Calculated properties

free-standing 1T-HfSe2 monolayer with Fe at the Hf site by dielectric-dependent range-separated hybrid r2SCAN => most stable charge with Fermi level in mid gap -1 e, highest stable charge 0.00 e, lowest stable charge -2 e
the first transition state in the aqueous cleavage of the Si-C bond of Si(OH)3-CH2F (a cluster model of a low-k film, as made or after a plasma) by HF, 3 further explicit waters, etchant at 1 mol/L, associative path; at this point: Si-F forms and H transfer by B3LYP-D4/C-PCM => Si-C distance (bond to the leaving group) 1.887 Å, magnitude of the imaginary frequency 216 cm-1, Si-F distance (forming bond) 2.331 Å, angle between the forming bond and the bond to the leaving group 73 degrees
MgZnO2 (Pmc21) with Ce on 6.25% of the Mg sites (1.3×10²¹ cm⁻³), ordered alloy, periodic array of neutral dopants, at the undoped r2SCAN lattice, no spin-orbit coupling by LAK on r2SCAN geometries (remark: not checked against measurements) => band velocity relative to the undoped band's (corrected for the array's band folding, at the Fermi surface) 0.93, spectral weight kept by the unfolded band (at the Fermi surface) 85 %, share of the band on Ce (at the Fermi surface) 13 %, share of the band on the replaced atom before doping (at the Fermi surface) 0.6 %
SiF3–OSiH3 + H2O (aqueous Si–O cleavage, SiO2 cluster model), 1 further explicit water, in pure water, associative path by ωB97M-V/SMD//B3LYP-D4 (remark: this method missed its lab check) => Gibbs energy barrier at 25 °C (largest rise from the reactants or any minimum reached first) 53.3 kJ/mol, log10 of the Eyring rate per bond in s⁻¹ (25 °C, in pure water) 3.5